When an N atom (bonded to H and 2 C) of intact adsorbed imidazole on pristine TiN(100) (adsorption density 0.86 nm⁻²) is calculated with r²SCAN on r²SCAN+rVV10 geometries, the ground-state q_Bader(N) is -1.33 e.
When the product complex of the gas-phase protolysis Ir(Me-amd)(CO)2 + N2H4 → Ir(NH2NH)(CO)2 + HMe-amd (singlet; HMe-amd: N,N'-dimethylacetamidine, Me-amd: N,N'-dimethylacetamidinate) is calculated with ωB97X-D3(BJ), the ΔS(298 K, 1 bar) relative to separated reactants is -182.6 J/(mol K) and the Hirshfeld partial charge summed over the first reactant's atoms is 0.10 e.
We ran r²SCAN+rVV10 on MoF6 adsorbed on a-Si3N4 with 4.3 NH2/nm² and 4.3 NH/nm² (simulation cell cross-section 1.16 nm²) (remark: not checked against measurements; one patch of a glass that a learned potential made; the slab has a lower form) and found that its non-dissociative adsorption energy (negative if bound) is -1.23 eV.
We ran RPBE//rev-vdW-DF2 on the reaction CH3CH* → CH3C* + H* on Ru(10-15) and found that its energy barrier for the surface reaction from the adsorbed initial state is 0.32 eV.
When a Ga atom (bonded to 4 O; 2.60 Å from the defect) at interstitial H (charge +1; as a hydroxyl; nearest metals Zn at 2.4 Å, In at 2.6 Å, Ga at 2.6 Å, In at 2.8 Å and In at 2.9 Å) in amorphous InGaZnO4 (cooled at 270 K/ps) is calculated with r2SCAN meta-GGA (remark: not checked against measurements; a learned potential made the glass; without the cell's charged background, about 0.2 eV higher per unit of positive charge; with the core hole its sign may differ), the initial-state Ga 1s core-level binding energy shift relative to the Ga average in the defect-free film is 0.19 eV and the Ga 1s binding energy shift in the initial-state approximation, relative to the same atom without the defect is 0.29 eV.
We ran transition-state theory on optB88-vdW//r²SCAN+rVV10 on trichloro(propyl)silane adsorbed on a-SiO2 with a surface OH coverage of 4.1 per nm² (simulation cell cross-section 1.45 nm²) (remark: not checked against measurements; one patch of a glass that a learned potential made; the slab has a lower form) and found that its Arrhenius desorption activation energy of the intact molecule at 250 °C is 0.98 eV, its base-10 logarithm of the rate constant for desorption of the intact molecule in s⁻¹ at 150 °C is 6.0, its base-10 logarithm of the rate constant for desorption of the intact molecule in s⁻¹ at 250 °C is 8.2, its base-10 logarithm of the rate constant for desorption of the intact molecule in s⁻¹ at 350 °C is 9.7 and its base-10 logarithm of the rate constant for desorption of the intact molecule in s⁻¹ at 450 °C is 10.8.
When the reaction PH3 → PH2* + H* (with the H going to the surface's O) on a-Al2O3 with a surface OH coverage of 7.2 per nm² (simulation cell cross-section 1.11 nm²) is calculated with HSE06-D3(BJ)//r²SCAN+rVV10 (remark: r2SCAN+rVV10 missed its lab check on barriers; one patch of a glass that a learned potential made; other bonds change too; the slab has a lower form), the apparent activation energy relative to the separated reactants is 0.76 eV.
When MoF4 on Si-terminated hexagonal MoSi2(10-11) is calculated with detailed balance with unit sticking on RPBE//rev-vdW-DF2 (remark: the same calculation in rev-vdW-DF2 missed its lab check on binding energies; the surface itself rearranges), the log₁₀ of the desorption rate coefficient in s⁻¹ at 200 °C is 8.0, the log₁₀ of the desorption rate coefficient in s⁻¹ at 300 °C is 10.0 and the log₁₀ of the desorption rate coefficient in s⁻¹ at 400 °C is 11.4.
When an F atom (bonded to 2 Al of the surface; one of 2 alike) of reacted F2 (split into 2 × F (on Al)) on bare NiAl(110) (coverage 1.08 per nm²) is calculated with PBEsol ΔSCF on r²SCAN+rVV10 geometries (remark: its lab check passed, but had no case like this; other products may be lower), the F 1s binding energy (referenced to the Fermi level, calibrated to one measured line) is 684.98 eV.
We ran CCSD(T)//ωB97X-D3(BJ) on gaseous P2H4 (name: diphosphane) (remark: not checked against measurements) and found that its adiabatic ionization energy (AIE) is 8.81 eV.
When tetragonal (P42/nmc) Hf0.5Zr0.5O2 with Al on 6.25% of the cation sites, Y on 6.25% of the cation sites and compensating vacancies on 3.12% of the O sites (stress-free, one quasi-random Hf14Zr14Al2Y2O62 cell) is calculated with DFT-LDA (remark: not checked against measurements; the tetragonal cell is distorted, and is tetragonal only on average), the average high-frequency dielectric constant ε∞ is 5.12.
When the reaction SiH2CH3* + H* → SiH2* + CH4(g) (elimination from an adsorbed fragment; the group's CH3 leaves with the other site's H) at two bonded surface atoms (Si-SiH2CH3 and Si-H) on otherwise H-terminated Si(110) (slab area 1.25 nm² per cell) is calculated with r²SCAN+rVV10 (remark: not checked against measurements; the path's product lies well above the lowest), the reaction energy (to the adsorbed products, before desorption) is 2.20 eV.
When a freestanding 0.65-nm-diameter nanowire oriented along the [100] direction of niobium metal (Im-3m) (6 atoms per period) is calculated with r2SCAN meta-GGA (remark: this method missed its lab check on elements' work functions; magnetic here, unlike the bulk, perhaps spuriously), the Φ is 3.51 eV.
We ran r²SCAN on r²SCAN+rVV10 geometries on a free-standing (001) slab of tetragonal (P42/nmc) HfO2 with 4 cation layers (indexed in a 3.6 × 3.6 × 5.2 Å basis, double-sided H2O adsorption, 2 per side per 25 Å² cell) (remark: not checked against measurements; the film left that phase as it relaxed, and what it became depends on the search) and found that its surface excess energy per unit area relative to the parent crystal and gaseous H2O at 0 K, averaged over both sides is -0.316 J/m² and its E − E_ref (ref.: bulk monoclinic P21/c with isolated H2O at 0 K) is 22.3 meV per cation.
When Te on the O site (Te_O) in monoclinic zirconium oxide (P2_1/c) (4-coordinate O site, mean O–Zr bond length 2.21 Å, spin-only moments 0 μB (charge +6) and 1 μB (charge +5)) is calculated with r2SCAN meta-GGA (remark: it has rearranged away from the named sites; one charge is never the lowest (negative U); an unsure charge correction; one vibration describes it poorly; the host also self-traps holes; such barriers missed their lab check, and real ones can be far lower), the classical hole capture barrier at charge +5 from the configuration coordinate diagram is 0.13 eV and the non-radiative hole-capture barrier by Marcus theory, starting from charge state +5 is 0.09 eV.
We ran r²SCAN+rVV10//rev-vdW-DF2 on cyclo[C(C)CHCHCHCH]* + O* → cyclo[C(C)CCHCHCH]* + OH* on Rh(211) (remark: not checked against measurements; the slab's lower magnetic state isn't used) and found that its reaction energy E_rxn, non-interacting separate adsorbates is -0.06 eV.
We ran r²SCAN + harmonic transition-state theory on an O vacancy near the interface of SiO2-on-Si(001) (structure model 2) (1.4 Å into the amorphous SiO2 from interface 1, total charge 0, reaction: Si-Si + H2O → Si-OH + H-Si) (remark: one path at one site in one model; only H's modes are counted, with one too many at the saddle; no tunnelling; not checked against measurements) and found that its kinetic isotope effect on the reverse rate constant, kH/kD, at 125 °C is 0.9 and its kinetic isotope effect on the reverse rate constant, kH/kD, at 400 °C is 0.9.
We ran harmonic transition-state theory on RPBE//rev-vdW-DF2 on SiF(ads) + H(ads) → HF(ads) + Si(ads) on Ni/Si-terminated NiSi(111) and found that its log10 of the site-normalized forward rate constant in s⁻¹ at unit coverages, 200 °C is -10.0, its log10 of the site-normalized forward rate constant in s⁻¹ at unit coverages, 300 °C is -6.0, its log10 of the site-normalized forward rate constant in s⁻¹ at unit coverages, 400 °C is -3.2 and its common logarithm of the rate constant of the back reaction in s⁻¹ per site, at 300 °C and unit coverages is 7.1.
When HfO2 (polar orthorhombic Pca2₁) doped with Mg on 3.12% of the cation sublattice and charge-balanced by vacancies on 1.56% of O sites (uniform switching with polar-spacer interchange, (001) film, ε_biax = +1%, one quasirandom Hf31MgO63 cell) is calculated with r²SCAN+rVV10, the transition-state cell volume normalized per cation site is 33.85 Å^3 and the theoretical band-gap energy (at the transition state) is 4.02 eV.
When the aqueous cleavage of the Si-O bond of Si(OH)2(O⁻)-OSiH3 (a cluster model of SiO2 in an alkali) by water (helped by H3PO4) (3 further explicit waters, etchant at 1 mol/L, an alternative to the lowest path found, associative path) is calculated with ωB97M-V/SMD//B3LYP-D4 (remark: this method missed its lab check), the Gibbs free energy barrier at 25 °C (largest rise from the reactants or any preceding minimum) is 62.3 kJ/mol.
We ran ωB97M-V/SMD//B3LYP-D4 with no outer waters on [MoO2(C3H5O3)(OH)(H2O)] dissolved in water (distorted octahedral, singlet, ligand bound by 1 alcohol O and 1 carboxyl O, protonated at carboxyl O; ligand, in any protonation state: L-lactate) and found that its HOMO eigenvalue is -10.463 eV, its energy of the lowest unoccupied molecular orbital (which may be diffuse) is 0.229 eV, its ΔE_solv (continuum model) is -133.7 kJ/mol and its total dipole moment is 14.32 D.
When an O atom (neighbours Ga at 1.88 Å (which has 3 O), Zn at 1.96 Å (4 O), In at 2.24 Å (5 O), Zn at 2.31 Å (4 O); 2.24 Å from the defect) at an O vacancy (charge 0; the missing O was bonded to 2 In, 1 Ga and 1 Zn; nearest metals Ga at 1.5 Å, In at 1.9 Å, Zn at 2.0 Å, In at 2.6 Å and Ga at 3.0 Å) in amorphous oxide with a metal composition of In:Ga:Zn = 3:1:2 (broadening width 1 eV, energies corrected to reproduce the experimental peak in ZnO) is calculated with r²SCAN with a full core hole (remark: not checked against measurements; a learned potential made the glass), the cross section at the 1st of 3 maxima in the O K-edge NEXAFS spectrum is 1.02 Mb, the O K-edge absorption cross section at the 2nd of 3 peaks is 1.02 Mb and the σ_peak (O K-edge XAS, peak 3 of 3) is 0.46 Mb.
We ran r²SCAN ΔSCF on HSE06 geometries on an O atom (bonded to 1 Ga at 1.97 Å, 1 Zn at 2.09 Å and 2 In at 2.11 to 2.45 Å; 1.2 Å from the defect's centre; 6.8 Å into the amorphous InGaZnO4 from the interface) at an O vacancy (charge +2; 6.4 Å into the amorphous InGaZnO4 from the interface) in a stack of a-Al2O3-coated a-InGaZnO4 (remark: atoms' shifts narrowly missed their lab check; one small model of the interface; includes a wider rearrangement of the stack; atoms move off their sites; the defect has rebonded away from its first site) and found that its O 1s core-level shift relative to the same atom in the defect-free structure is 1.15 eV.
When the reaction H2 → H* + H* (on the surface's metal atoms) on Mo(110), with half a layer of O in threefold hollows (2×1) (1.12 nm² cell) is calculated with r²SCAN+rVV10, the H-H separation in the transition state, bond broken in the reaction is 1.01 Å, the TS imaginary frequency (lower bound) is 593 1/cm and the ZPE correction to ETS (reference: separated reactants) is 0.04 eV.
When C6* (chain) → CCCCC* + C* on Si-terminated CoSi2(111) (chain-C6: a chain of bare carbon atoms) is calculated with optB88-vdW//rev-vdW-DF2 (remark: the same calculation in rev-vdW-DF2 missed its lab check; the surface itself rearranges), the energy barrier for the surface reaction from the adsorbed initial state is 1.19 eV.
We ran RPBE ΔSCF on r²SCAN+rVV10 geometries on a Ru atom (in C5H5Ru; bonded to 5 C, and to 3 Ir of the surface) of the adsorbed product of the step RuCp2 → Ru(C5H5)* + C5H5* on clean Ir(111) (adsorption density 0.98 nm⁻²) (remark: its lab check passed, but had no case like this; its calibration, in a metal, may not carry over; the product may have lower forms; less sure for a transition metal in a compound) and found that its Ru 3d5/2 binding energy (referenced to the Fermi level, calibrated to one measured line) is 279.70 eV.
We ran HSE06 ΔSCF on an Al atom (bonded to 3 O at 1.69 to 1.72 Å; 2.1 Å from the defect's centre; 4.6 Å into the amorphous Al2O3 from the interface at the Ga face (0001) of Al0.25Ga0.75N) at an O vacancy (charge +2; 4.8 Å into the amorphous Al2O3 from the interface at the Ga face (0001) of Al0.25Ga0.75N) in a stack of Al2O3 on Al0.25Ga0.75N(0001) (remark: atoms' shifts narrowly missed their lab check; one small model of the interface; the glass has partly ordered; includes a wider rearrangement of the stack; the frozen core made Al's shifts 12% off in test molecules; includes this model's interface dipole) and found that its ΔBE(Al 2p) vs. the interior average of defect-free Al0.25Ga0.75N is 3.13 eV.
When the gas-phase reaction In(OMe)3 + HF → InF(OMe)2 + MeOH is calculated with CCSD(T)//PBE0-D3(BJ) (remark: not checked against measurements), the molar enthalpy of reaction, Δ_rH_m, at 298 K is -29.6 kJ/mol.
When an O atom (bonded to 3 Al at 1.79 to 1.81 Å; 2.5 Å from the defect's centre; 2.6 Å into the amorphous Al2O3 from the interface) at an O vacancy (charge +2; 3.3 Å into the amorphous Al2O3 from the interface) in a stack of Al2O3 on the cation-terminated (001) face of In0.5Ga0.5As is calculated with PBEsol ΔSCF on HSE06 geometries (remark: atoms' shifts narrowly missed their lab check; one small model of the interface; the alloy is an ordered stand-in), the O 1s CLS vs. mean BE inside defect-free a-Al2O3 is 1.16 eV, the O 1s binding energy shift due to initial-state effects, relative to the line averaged over the interior of the amorphous Al2O3 before the defect is introduced is 1.34 eV and the O 1s final-state shift, referenced to the mean peak position in the interior of the pristine amorphous Al2O3 is -0.18 eV.
When an MFM capacitor at V = 0 (film: Pca21 HfO2 (001), both electrodes: Cu (111)) (single-domain film of 8 cation layers, sharp interfaces, fcc Cu electrodes strained to the film lattice, P relative to cubic fluorite) is calculated with RPBE on r²SCAN+rVV10 geometries (remark: the same calculation in r2SCAN+rVV10 missed its lab check; the electrode is strained by up to 5.3%; includes any change in the interface's bonding), the change in electron Schottky barrier height on polarization reversal (P away from minus toward the electrode) is -0.23 eV.
When wurtzite AlN co-doped with Ca (16.7% of cation sites) and Zr (16.7% of cation sites) ((0001) layer biaxially strained by -1%, one Al32Ca8Zr8N48 quasirandom cell, no configurational averaging) is calculated with r2SCAN meta-GGA (remark: the same calculation in r2SCAN+rVV10 missed its lab check), the thickness coupling coefficient kt² is 7.4 %.
We ran ωB97M-V//ωB97X-D3(BJ) on the gas-phase dissociative electron attachment e⁻ + Ru(EtCp)(CO)2 → Ru(CO)2 + EtCp⁻ (remark: not checked against measurements) and found that its minimum energy thermochemically required for the reaction at 0 K is 2.51 eV.